Within HISS, V_O near the SiO2/4H-SiC interface, polar (0001) and (000-1) faces (5.6 Å into the amorphous SiO2 from interface 2, the C face, (000-1), of 4H-SiC against SiO2, total charge 0, reaction: Si-Si + H2O → Si-OH + H-Si) (remark: one path at one site in one model; an end point may not be fully relaxed; not checked against measurements) is found to have an energy barrier from the initial state to the transition state of 1.96 eV, a reverse barrier of 3.31 eV and an E_FS − E_IS of -1.35 eV. a regular Si-O bond near the interface of SiO2 on Si(001) (0.5 Å into the Si from interface 1, total charge 0, reaction: Si-O + H2O → Si-OH + H-O) was studied in hybrid DFT (HSE06) (remark: one path at one site in one model; not checked against measurements), where its energy barrier from the initial state to the transition state equals 1.51 eV, its reverse barrier equals 0.71 eV and its E_FS − E_IS equals 0.80 eV. Within hybrid DFT (HSE06), near-interface O vacancy in Al2O3/Al0.25Ga0.75N(0001) (4.8 Å into the amorphous Al2O3 from interface 1, the Ga face, (0001), of Al0.25Ga0.75N against Al2O3, total charge +2, reaction: H in the O vacancy + H on a nearby anion → the vacancy + H2) (remark: one path at one site in one model; not checked against measurements) is found to have an energy barrier from the initial state to the transition state of 1.22 eV, a reverse barrier of 0.32 eV and an E_FS − E_IS of 0.90 eV. A Si dangling bond (backed by two Si and one Ge, a centre of the Pb family) near the interface of SiO2 on Si0.5Ge0.5(001) with the in-plane lattice parameter of the Si0.5Ge0.5 fixed to that of Si (0.9 Å into the Si0.5Ge0.5 from interface 1, total charge 0, reaction: Si-H + H2O → Si-OH + H2) was studied in hybrid DFT (HSE06) (remark: one path at one site in one model; the reactants have a lower arrangement; not checked against measurements), where its energy barrier from the initial state to the transition state equals 1.41 eV and its E_FS − E_IS equals -0.41 eV. Within LC-ωPBE, a Ga dangling bond (backed by three N) near the interface of SiO2 on the polar faces of Al0.25Ga0.75N (0.6 Å into the Al0.25Ga0.75N from interface 1, the metal face, (0001), of Al0.25Ga0.75N against SiO2, total charge 0, reaction: among the atoms of Ga• + HF, a step that breaks F-H and forms Al-F and O-H) (remark: one path at one site in one model; a more direct path may be much lower; an end point may not be fully relaxed; the start is hardly a minimum; the climb out of an intermediate well exceeds this barrier; more than one step, with one saddle converged; no saddle lies above both ends; not checked against measurements) is found to have an energy barrier from the initial state to the transition state of 0.00 eV. Within RPBE, the •Si≡Si3 defect near the HfO2/Si(001) interface (0.6 Å into the Si from interface 1, the upper (001) face of Si against HfO2, total charge 0, reaction: Si-H → bare Si + H on a nearby anion) (remark: one path at one site in one model; the same calculation in HSE06 missed its lab check) is found to have an energy barrier from the initial state to the transition state of 0.81 eV. Within hybrid DFT (HSE06), the •Ge≡Ge3 defect near the GeO2/Ge(001) interface (1.5 Å into the Ge from interface 2, total charge 0, reaction: Ge• + NH3 → Ge-NH2 + H) (remark: one path at one site in one model; the bonds that change differ from those named; the released atom ends up bonded, not free; not checked against measurements) is found to have an energy barrier from the initial state to the transition state of 1.37 eV.